Crystal & Space group & Theory & Result \\
\hline
Sr2Al2SiO7 & No. 4 & DFT (r2SCAN) & C44 72.8 GPa; C55 47.7 GPa; C66 46.7 GPa; C15 -0.5 GPa; C25 -1.7 GPa; C35 1.5 GPa \\
Cs2S5 (dicesium pentasulfide) & No. 19 & r2SCAN+rVV10 and r2SCAN & C11 24.7 GPa; C12 8.3 GPa; C13 9.4 GPa; C22 32.5 GPa; C23 7.4 GPa; C33 22.0 GPa \\
NaPO3NH3 & P63 & DFT (r2SCAN) & C11 103 GPa; C12 34.5 GPa; C13 26.7 GPa; C33 47.2 GPa; C44 32.0 GPa \\
BaMg2Al2N4 & Cm & DFT (r2SCAN) & C11 235 GPa; C12 87.4 GPa; C13 73.8 GPa; C22 273 GPa; C23 89.5 GPa; C33 228 GPa \\
Sr6Sc2Al4O15 & No. 5 & DFT (r2SCAN) & C46 1.9 GPa \\
w-BN & P63mc & DFT (r2SCAN) & C11 978 GPa; C12 135 GPa; C13 59.5 GPa; C33 1066 GPa; C44 350 GPa \\
nickelaustinite CaNi(AsO4)(OH) & - & r2SCAN+U and HSE06 & C11 180 GPa; C12 61.2 GPa; C13 67.5 GPa; C22 153 GPa; C23 62.3 GPa; C33 218 GPa \\
LaBiO2S & No. 156 & DFT (r2SCAN) & C11 155 GPa; C12 76.7 GPa; C13 77.1 GPa; C33 162 GPa; C44 50.1 GPa; C14 -4.6 GPa \\